Computed values

compound; space group; theory; result
Ga2 Rh1; Pnma, no. 62; DFT (r2SCAN); "Bader partial charge averaged over Rh sites -0.82 e; Bader partial charge averaged over Ga sites 0.41 e"
Y4Pd2O; P21/m; DFT (r2SCAN); "Bader partial charge averaged over Y sites 1.56 e; Bader partial charge averaged over Pd sites -2.37 e; Bader partial charge averaged over O sites -1.49 e"